Simulation summary

Al4InAs4Sb (R3m, No. 160) was studied in HSE (remark: doubtful: it includes the strain energy of another functional's geometry), where its formation energy equals -0.49 eV per atom. Al4GaN2As3 (R3m, No. 160) was studied in PET-OMat-S (machine-learned potential), where its volume equals 17.9 Å³ per atom.